1. otherwise H-saturated Si(001)(2×1), reaction Sb(CH3)3(g) → Sb(CH3)2* + CH3* (dissociative adsorption) at neighbouring atoms of two dimers in one row (bare Si and bare Si), slab model with a 2.36 nm² lateral cell: transition-state theory on ωB97M-V//r2SCAN+rVV10 (remark: r2SCAN+rVV10 missed its lab check on barriers) log10 of the rate constant in s⁻¹ from the adsorbed state at 400 °C 0.4, log10 of the rate constant in s⁻¹ from the adsorbed state at 600 °C 3.3, log10 of the rate constant in s⁻¹ from the adsorbed state at 800 °C 5.0, log10 of the rate constant in s⁻¹ from the adsorbed state at 1000 °C 6.3
2. dehydroxylated α-quartz SiO2(0001) with siloxane bridges, etch step (*O)2SiF2 + HF(g) + H2O(g) → (*O)SiF3 + *OH + H2O(g) (HF breaking the Si-O back bond, with H2O as the proton's relay; once the site has reacted with 2 HF), simulation box with 1.44 nm² in-plane area: transition-state theory on r2SCAN+rVV10 (remark: this method missed its lab check on barriers; the products lie above the transition state) log10 of the rate constant in s⁻¹ for reaction from the adsorbed state at 25 °C 5.3, log10 of the rate constant in s⁻¹ for reaction from the adsorbed state at 250 °C 7.3, log10 of the rate constant in s⁻¹ for reaction from the adsorbed state at 600 °C 8.3
3. clean Ge(111)-(2×2) with adatoms, reaction P(SiH3)3(g) → P(SiH3)2* + SiH3* (dissociative adsorption; P(SiH3)2 goes to the Ge adatom and SiH3 to the Ge rest atom) at an adatom and the nearest rest atom (bare Ge and bare Ge), slab model with a 1.66 nm² lateral cell: transition-state theory on HSE06-D3(BJ)//r2SCAN+rVV10 (remark: r2SCAN+rVV10 missed its lab check on barriers) log10 of the rate constant in s⁻¹ from the adsorbed state at 300 °C 8.3, log10 of the rate constant in s⁻¹ from the adsorbed state at 400 °C 8.9, log10 of the rate constant in s⁻¹ from the adsorbed state at 500 °C 9.3
4. hydroxylated wz-ZnO(0001) at a bridging-OH density of 5.6 nm⁻², reaction O-H* + SnCl4 → O-SnCl3* + HCl (first ligand exchange), simulation box cross-sectional area: 1.08 nm2: transition-state theory on rev-vdW-DF2//r2SCAN+rVV10 (remark: r2SCAN+rVV10 missed its lab check on barriers; other bonds change too; the polar slab has an unscreened field; the products lie above the transition state) log k (k in s⁻¹) for crossing the barrier from an intermediate, 100 °C -3.7, log k (k in s⁻¹) for crossing the barrier from an intermediate, 200 °C 0.0, log k (k in s⁻¹) for crossing the barrier from an intermediate, 300 °C 2.4, log k (k in s⁻¹) for crossing the barrier from an intermediate, 400 °C 4.0
5. bare Si0.5Ge0.5(100) in the p(2×2) buckled-dimer reconstruction, etch step (*Ge)(*GeF)(*Si)SiF → (*Ge)(*Si)SiF2 + *Ge (F moving from its neighbour; once the site has reacted with 1 F2), simulation box with 1.22 nm² in-plane area: transition-state theory on RPBE//r2SCAN+rVV10 (remark: r2SCAN+rVV10 missed its lab check on barriers; one random arrangement of the alloy) log10 of the first-order rate constant (s⁻¹) for crossing the reaction barrier at 25 °C -5.3, log10 of the first-order rate constant (s⁻¹) for crossing the reaction barrier at 250 °C 2.6, log10 of the first-order rate constant (s⁻¹) for crossing the reaction barrier at 600 °C 6.7
6. hydroxylated α-Al2O3 (0001) with a bridging OH density of 15.3 nm⁻², reaction OH* + N2H4 → NHNH2* + H2O (surface group's replacement), simulation box cross-sectional area: 1.37 nm2: transition-state theory on HSE06-D3(BJ)//r2SCAN+rVV10 (remark: not checked against measurements; a higher saddle may lie on the way; the product isn't quite the equation's; the products lie above the transition state) log10 of the rate constant (s⁻¹) for reaction from the adsorbed state at 100 °C -27.0, log10 of the rate constant (s⁻¹) for reaction from the adsorbed state at 200 °C -18.4, log10 of the rate constant (s⁻¹) for reaction from the adsorbed state at 300 °C -12.8, log10 of the rate constant (s⁻¹) for reaction from the adsorbed state at 400 °C -8.9
7. β-phase Si3N4(0001) with surface group densities of 6.0 nm⁻² (NH2) and 6.0 nm⁻² (NH), reaction N-SiH2(NEt2)* + NH2 → N-SiH(NH2)(NEt2)* + H (ligand's substitution by a radical; following N-H* + SiH2(NEt2)2 → N-SiH2(NEt2)* + HNEt2; the grafted Si is bonded to one NH of the surface), slab model with a 1.50 nm² lateral cell: transition-state theory on HSE06-D3(BJ)//r2SCAN+rVV10 (remark: not checked against measurements; a barrierless path may exist; a higher saddle may lie on the way; a lower path may exist; an electron probably moves on adsorption; the surface has already gained unpaired spins) log10 of the rate constant in s⁻¹ from the adsorbed state at 100 °C 5.9, log10 of the rate constant in s⁻¹ from the adsorbed state at 200 °C 7.5, log10 of the rate constant in s⁻¹ from the adsorbed state at 300 °C 8.5, log10 of the rate constant in s⁻¹ from the adsorbed state at 400 °C 9.2
8. H-covered AlN(0001), reaction N2H4(g) + H* → N2H3* + H2(g) (exchange with a surface group; the molecule's H atom bonds to the surface group's H atom, and the rest of the molecule stays on the surface) at a surface Al atom, H on three top atoms in four, 1.00 nm² cell: transition-state theory on RPBE//r2SCAN+rVV10 (remark: not checked against measurements) log10 of the rate constant (s⁻¹) for reaction from the adsorbed state at 1100 °C 11.6, log10 of the rate constant (s⁻¹) for reaction from the adsorbed state at 1350 °C 11.8, log10 of the rate constant (s⁻¹) for reaction from the adsorbed state at 1600 °C 12.0